First-principles data

PBEsol + defect scattering theory gives Cd on Ta's site in Ta (space group Im-3m) a residual resistivity in the dilute limit of 5.01 μΩ cm per at.%.

RPBE + defect scattering theory gives C_Si in orthorhombic TiSi2 (space group Cmcm, No. 63) (the 4c Si site whose nearest neighbor is Si at 2.51 Å) (remark: not checked against measurements; another form has nearly the same energy) a residual resistivity in the dilute limit (averaged over directions) of 15.9 μΩ cm per at.%.

r2SCAN + defect scattering theory gives interstitial S in Ag (space group Fm-3m) a residual resistivity in the dilute limit of 9.85 μΩ cm per at.%.

r2SCAN + defect scattering theory predicts that Lu vacancy in Al2Lu (space group Fd-3m) (remark: not checked against measurements) has a residual resistivity in the dilute limit of 29.2 μΩ cm per at.%.

PBEsol + defect scattering theory gives Ge on Ir's site in Ir (space group Fm-3m) a residual resistivity in the dilute limit of 4.04 μΩ cm per at.%.

r2SCAN + defect scattering theory predicts that H_i in cubic Au (space group Fm-3m, No. 225) has a residual resistivity in the dilute limit of 1.29 μΩ cm per at.%.

RPBE + defect scattering theory predicts that Ru_Al in cubic AlMo3 (space group Pm-3n, No. 223) (remark: not checked against measurements) has a residual resistivity in the dilute limit of 60.6 μΩ cm per at.%.

RPBE + defect scattering theory gives Sn on Al's site in RuAl (space group Pm-3m) (remark: not checked against measurements) a residual resistivity in the dilute limit of 0.246 μΩ cm per at.%.

r2SCAN + defect scattering theory predicts that La_i in tetragonal LaSi2 (space group I4_1/amd, No. 141) (remark: not checked against measurements; less reliable, as a host atom has left its site) has a residual resistivity in the dilute limit (averaged over directions) of 44.3 μΩ cm per at.%, a residual resistivity in the dilute limit (along a) of 42.7 μΩ cm per at.% and a residual resistivity in the dilute limit (along c) of 47.4 μΩ cm per at.%.

LAK + defect scattering theory predicts that interstitial Ga in CoSi2 (space group Fm-3m) (remark: not checked against measurements; may not be converged with the cell's size) has a residual resistivity in the dilute limit of 4.91 μΩ cm per at.%.

PBEsol + defect scattering theory predicts that Ni on Al's site in CuAl (space group C2/m) (the 4i Al site whose nearest neighbor is Cu at 2.50 Å, cell with β = 125°) (remark: not checked against measurements) has a residual resistivity in the dilute limit (averaged over directions) of 7.93 μΩ cm per at.%.

r2SCAN + defect scattering theory predicts that interstitial C in OsSi (space group Pm-3m) (remark: not checked against measurements; may not be converged with the cell's size; spin-orbit coupling would change it) has a residual resistivity in the dilute limit of 16.0 μΩ cm per at.%.

LAK + defect scattering theory gives carbon displaced off-center from the nickel lattice site in orthorhombic Ni2Si (space group Pnma, No. 62) (the 4c Ni site whose nearest neighbor is Si at 2.29 Å) (remark: not checked against measurements) a residual resistivity in the dilute limit (averaged over directions) of 34.3 μΩ cm per at.%.

LAK + defect scattering theory gives Zr_i in cubic AlZr3 (space group Pm-3m, No. 221) (remark: not checked against measurements; a host atom left its site as it relaxed) a residual resistivity in the dilute limit of 67.1 μΩ cm per at.%.

r2SCAN + defect scattering theory predicts that Ru on Rh's site in Rh (space group Fm-3m) has a residual resistivity in the dilute limit of 0.478 μΩ cm per at.%.

PBEsol + defect scattering theory gives Ru_Mo in cubic Mo (space group Im-3m, No. 229) a residual resistivity in the dilute limit of 2.35 μΩ cm per at.%.

PBEsol + defect scattering theory gives carbon displaced off-center from the aluminum lattice site in hexagonal YAl3 (space group P6_3/mmc, No. 194) (remark: not checked against measurements; another form has nearly the same energy) a residual resistivity in the dilute limit (averaged over directions) of 33.6 μΩ cm per at.%.

RPBE + defect scattering theory predicts that Fe_Sc in cubic ScAl3 (space group Pm-3m, No. 221) (remark: not checked against measurements) has a residual resistivity in the dilute limit of 19.6 μΩ cm per at.%.

PBEsol + defect scattering theory gives W_Si in cubic CoSi (space group P2_13, No. 198) (remark: not checked against measurements; only the initial slope, as a whole at.% may add far less; may not be converged with the cell's size) a residual resistivity in the dilute limit of 175 μΩ cm per at.%.

LAK + defect scattering theory gives carbon displaced off-center from the tantalum lattice site in tetragonal Ta2Si (space group I4/mcm, No. 140) (remark: not checked against measurements; spin-orbit coupling would change it) a residual resistivity in the dilute limit (averaged over directions) of 63.4 μΩ cm per at.%.

LAK + defect scattering theory predicts that N_i in tetragonal AlRe2 (space group I4/mmm, No. 139) (remark: not checked against measurements) has a residual resistivity in the dilute limit (averaged over directions) of 16.9 μΩ cm per at.%.

RPBE + defect scattering theory gives Cu_Ru in hexagonal Ru (space group P6_3/mmc, No. 194) a residual resistivity in the dilute limit (averaged over directions) of 5.05 μΩ cm per at.%.

RPBE + defect scattering theory gives nitrogen displaced off-center from the silicon lattice site in orthorhombic HfSi2 (space group Cmcm, No. 63) (the 4c Si site whose nearest neighbor is Si at 2.39 Å) (remark: not checked against measurements) a residual resistivity in the dilute limit (averaged over directions) of 39.3 μΩ cm per at.%.

r2SCAN + defect scattering theory predicts that argon displaced off-center from the niobium lattice site in cubic Nb (space group Im-3m, No. 229) has a residual resistivity in the dilute limit of 6.53 μΩ cm per at.%.